First-principles data

r2SCAN+D3(BJ) predicts that SnGe<sub>2</sub>SiO<sub>8</sub> (space group C2/m, monoclinic) (remark: doubtful: it includes the strain energy of another functional's geometry) has an energy of formation of -2.10 eV per atom.
SCAN gives HfCoRuSi<sub>2</sub> (space group Cmme, orthorhombic) (remark: doubtful: it includes the strain energy of another functional's geometry) an energy of formation of -0.72 eV per atom.
PBEsol gives PbPt<sub>3</sub>S<sub>4</sub>Se<sub>4</sub> (space group P2/m, monoclinic) (remark: doubtful: it includes the strain energy of another functional's geometry) an energy of formation of -0.26 eV per atom.
SevenNet-l3i5 (machine-learned potential) gives zirconium orthogermanate (space group P2<sub>1</sub>/m, monoclinic) an energy of formation of -2.38 eV per atom.
PBEsol predicts that AgHgO (space group P4/mmm, tetragonal) has an energy of formation of -0.04 eV per atom.
r2SCAN predicts that GeSnC<sub>2</sub> (space group P3m1, trigonal) (remark: doubtful: it includes the strain energy of another functional's geometry) has an energy of formation of 0.93 eV per atom.
MACE-MPA-0 (machine-learned potential) gives AgGaSeTe (space group P4mm, tetragonal) an energy of formation of 0.06 eV per atom.
PBEsol gives W2MoO9 (space group P4/mmm) an energy of formation of -2.14 eV per atom.
SevenNet-l3i5 (machine-learned potential) predicts that Mg<sub>2</sub>PtZn (space group P4/mmm, tetragonal) (remark: doubtful: it relaxed to a cell whose proportions differ from the given one's by over 8%) has an energy of formation of -0.53 eV per atom.
PBEsol predicts that Zn3STe2 (space group I4/mmm) has an energy of formation of -0.23 eV per atom.
r2SCAN predicts that PbZnSSe (space group R3m, rhombohedral) (remark: doubtful: it includes the strain energy of another functional's geometry) has an energy of formation of -0.59 eV per atom.
SevenNet-0 (machine-learned potential) gives an ultrathin sheet of GeBi<sub>2</sub>Se<sub>2</sub>Te<sub>2</sub> (remark: doubtful: it includes the strain energy of another functional's geometry) an energy of formation of -0.26 eV per atom.
r2SCAN gives NbWV2Se8 (space group Imm2) (remark: doubtful: it includes the strain energy of another functional's geometry) an energy of formation of -0.56 eV per atom.
PBE+U gives K2LiFe3F12 (space group C2/m) an energy of formation of -2.83 eV per atom.
PBE predicts that WTiS<sub>2</sub>Te<sub>2</sub> (space group P-6m2, hexagonal) (remark: doubtful: it includes the strain energy of another functional's geometry) has an energy of formation of -0.57 eV per atom.
MACE-MPA-0+D3(BJ) (machine-learned potential) predicts that an ultrathin sheet of InSbSeTe<sub>2</sub> has an energy of formation of -0.18 eV per atom.
PBEsol predicts that Pb<sub>2</sub>TeO<sub>5</sub> (space group C2/c, monoclinic) (remark: doubtful) has an energy of formation of -1.23 eV per atom.
LDA predicts that Sr<sub>2</sub>PbTiO<sub>6</sub> (space group Fm-3m, cubic) has an energy of formation of -2.77 eV per atom.
r2SCAN gives C<sub>3</sub>Si (space group P3m1, trigonal) an energy of formation of 0.41 eV per atom.
PBE predicts that Ni<sub>3</sub>Cu<sub>3</sub>Sn<sub>2</sub> (space group Pm, monoclinic) has an energy of formation of -0.10 eV per atom.
PBE gives ZrHfSe<sub>4</sub> (space group P-3m1, trigonal) (remark: doubtful: it includes the strain energy of another functional's geometry) an energy of formation of -1.39 eV per atom.
LDA gives MgNi<sub>2</sub>O<sub>4</sub> (space group Fd-3m, cubic) (spins ferromagnetic) (remark: doubtful: it includes the strain energy of another functional's geometry) an energy of formation of -1.52 eV per atom.
LAK predicts that CdZn3O4 (space group Cm) (remark: doubtful: it includes the strain energy of another functional's geometry) has an energy of formation of -1.65 eV per atom.
r2SCAN gives SbGa<sub>3</sub>Al<sub>2</sub>N<sub>6</sub> (space group P3m1, trigonal) an energy of formation of -0.64 eV per atom.